Calculated properties

MgAgNaF₄ [Imma] was studied in r2SCAN shifted to the HSE06 gap, where its RI (long-wavelength limit) equals 1.46, its high-frequency dielectric constant ε_∞ equals 2.12, its real part of the complex refractive index at 589 nm equals 1.47, its optical birefringence (λ → ∞) equals 0.012, its birefringence (λ = 589 nm) equals 0.013 and its Abbe value equals 57.
Within r2SCAN+U shifted to the HSE06 gap, Mn₃Fe₂CrP₆O₂₄ [P1] is found to have a RI (long-wavelength limit) of 1.92, a high-frequency dielectric constant ε_∞ of 3.68, a real part of the complex refractive index at 589 nm of 2.09, an optical birefringence (λ → ∞) of 0.080, a birefringence (λ = 589 nm) of 0.146 and a photon energy hν at the 1 per micron onset of direct absorption of 2.14 eV.
Within r2SCAN+U+rVV10 shifted to the HSE06 gap, VKCl₅ [Imm2] is found to have a RI (long-wavelength limit) of 1.76, a high-frequency dielectric constant ε_∞ of 3.09, a real part of the complex refractive index at 589 nm of 1.83, an optical birefringence (λ → ∞) of 0.072, a birefringence (λ = 589 nm) of 0.101 and a photon energy hν at the 1 per micron onset of direct absorption of 2.77 eV.
Within r2SCAN+rVV10 shifted to the HSE06 gap, UNaCl₆ [C2/m] is found to have a RI (long-wavelength limit) of 1.77, a high-frequency dielectric constant ε_∞ of 3.13, a real part of the complex refractive index at 589 nm of 1.81, an optical birefringence (λ → ∞) of 0.012, a birefringence (λ = 589 nm) of 0.012 and an Abbe value of 28.